DFT results

At the LAK level, Ru₃Ta (Pm3̄m) shows a volume of 15 Å³/atom.